Computed values

compound & space group & theory & result \\
\hline
Bi$_2$CuFeO$_6$ & R3, #146 & r2SCAN+U & volumetric mass density 8.70 g cm⁻³; decomposition energy ΔE$_d$ (compound minus competing phases) 40 meV atom⁻¹ \\
LiBa$_2$Rh & R3m, #160 & r2SCAN+rVV10 & volumetric mass density 4.54 g cm⁻³; decomposition energy ΔE$_d$ (compound minus competing phases) 36 meV atom⁻¹; E$_{coh}$ per atom 3.09 eV atom⁻¹; D(E$_F$) 0.39 per eV per atom \\
ordered Sr$_{0.5}$Ca$_{0.5}$Ga$_2$O$_4$ & Imm2, #44 & r²SCAN & volumetric mass density 4.69 g cm⁻³; decomposition energy ΔE$_d$ (compound minus competing phases) 13 meV atom⁻¹; E$_{coh}$ per atom 5.12 eV atom⁻¹ \\
MnRh & Pm-3m, #221 & r²SCAN & volumetric mass density 9.45 g cm⁻³; decomposition energy ΔE$_d$ (compound minus competing phases) -90 meV atom⁻¹; D(E$_F$) 0.79 per eV per atom \\
CaGa$_2$O$_4$ & P2$_1$, #4 & r2SCAN+rVV10 & volumetric mass density 4.39 g cm⁻³; decomposition energy ΔE$_d$ (compound minus competing phases) 46 meV atom⁻¹; E$_{coh}$ per atom 5.26 eV atom⁻¹ \\
Y$_5$CuTe$_4$ & I4/m, #87 & r2SCAN+rVV10 & volumetric mass density 6.03 g cm⁻³; decomposition energy ΔE$_d$ (compound minus competing phases) 33 meV atom⁻¹; E$_{coh}$ per atom 4.89 eV atom⁻¹; D(E$_F$) 0.32 per eV per atom \\
ordered In$_{0.5}$Al$_{0.5}$N & Pna2$_1$, #33 & r²SCAN & volumetric mass density 5.54 g cm⁻³; decomposition energy ΔE$_d$ (compound minus competing phases) 14 meV atom⁻¹; E$_{coh}$ per atom 4.74 eV atom⁻¹ \\
CuNiMnO$_4$ & Imma, #74 & r2SCAN+U & volumetric mass density 5.68 g cm⁻³; decomposition energy ΔE$_d$ (compound minus competing phases) 50 meV atom⁻¹; D(E$_F$) 0.26 per eV per atom \\
HoCu2In & Fm-3m & PBEsol & volumetric mass density 9.83 g cm⁻³; decomposition energy ΔE$_d$ (compound minus competing phases) 29 meV atom⁻¹; D(E$_F$) 0.34 per eV per atom \\
SrGeSe$_2$ & P2$_1$/c, #14 & r2SCAN+rVV10 & volumetric mass density 4.81 g cm⁻³; decomposition energy ΔE$_d$ (compound minus competing phases) 48 meV atom⁻¹; E$_{coh}$ per atom 4.14 eV atom⁻¹ \\
NiIr$_3$Si$_2$ & P-4m2, #115 & r²SCAN & volumetric mass density 13.50 g cm⁻³; decomposition energy ΔE$_d$ (compound minus competing phases) 34 meV atom⁻¹; E$_{coh}$ per atom 6.43 eV atom⁻¹; D(E$_F$) 0.54 per eV per atom \\
PbSb2O6-type CaSb$_2$O$_6$ & - & r2SCAN+rVV10 & volumetric mass density 5.30 g cm⁻³; decomposition energy ΔE$_d$ (compound minus competing phases) -66 meV atom⁻¹; E$_{coh}$ per atom 4.90 eV atom⁻¹ \\